compound, symmetry, method, result
BaO3Sr2, "P-3m1, no. 164", r²SCAN, volumetric mass density 5.40 g/cm³; ΔE vs. competing phases 20 meV atom⁻¹; atomization energy per atom 5.24 eV atom⁻¹
B6Hf8In2N2PbTl, "P3m1, no. 156", r²SCAN, volumetric mass density 12.09 g/cm³; ΔE vs. competing phases 42 meV atom⁻¹; atomization energy per atom 6.28 eV atom⁻¹; density of states at the Fermi level 0.23 per eV per atom
Ba7Nb4O24RbSc4, "P-43m, no. 215", r²SCAN, volumetric mass density 5.88 g/cm³; ΔE vs. competing phases 23 meV atom⁻¹; atomization energy per atom 6.42 eV atom⁻¹; density of states at the Fermi level 0.37 per eV per atom
Bi3CsTi11, "P-3m1, no. 164", r2SCAN+rVV10, volumetric mass density 6.42 g/cm³; ΔE vs. competing phases 26 meV atom⁻¹; atomization energy per atom 4.34 eV atom⁻¹; density of states at the Fermi level 0.55 per eV per atom
Ca2OTe, "P4/nmm, no. 129", r²SCAN, volumetric mass density 4.05 g/cm³; ΔE vs. competing phases 26 meV atom⁻¹; atomization energy per atom 4.86 eV atom⁻¹
Ni20Pt9, P-3, r²SCAN, volumetric mass density 13.84 g/cm³; ΔE vs. competing phases 130 meV atom⁻¹; atomization energy per atom 4.94 eV atom⁻¹; density of states at the Fermi level 1.20 per eV per atom
SrSc2S4, Pnma, r2SCAN+rVV10, volumetric mass density 3.38 g/cm³; ΔE vs. competing phases -48 meV atom⁻¹; atomization energy per atom 5.58 eV atom⁻¹
Ba16OSe15, "Im-3m, no. 229", HSE06, volumetric mass density 4.96 g/cm³; ΔE vs. competing phases 39 meV atom⁻¹